Simulation summary

compound & case & functional & remark & out-of-plane IR intensity per cell [km/mol] \\
\hline
α-cristobalite SiO$_2$(101) with a single-silanol density of 4.9 nm⁻² & band of the O-H stretch of weakly hydrogen-bonded OH bonded to Si (one mode per cell) at the reacting site before the step O-Ru(C5H5)* + H2O + H2O → O-Ru(OH)* + CpH + H2O (earlier: RuCp2 binds at O-H and loses Cp as CpH), lateral cell size 1.6 nm² & rev-vdW-DF2 & not checked against measurements & 9.6 \\